Computed values

When MoO2Cl2 adsorbed on Si(100)-(2×1) with one NH2 and one H per dimer, all NH2 on the same side of the row (coverage 0.85 per nm², reacted: split into MoOCl2 (on N) and O (on Si), 1 Mo-O bond opened) is calculated with HSE06-D3//r²SCAN+rVV10 (remark: not checked against measurements; other products may be lower), the adsorption energy with surface reaction, referenced to the gas-phase molecule (exothermic negative) is -2.93 eV.
We ran r²SCAN+rVV10 on Ti(NEtMe)4 adsorbed on α-cristobalite SiO2(101) with 4.9 single silanols per nm² (coverage 0.61 per nm², reacted: TiC12H33N4 (with H from the surface, on O)) (remark: this method missed its lab check; other products may be lower) and found that its adsorption energy with surface reaction, referenced to the gas-phase molecule (exothermic negative) is -1.99 eV.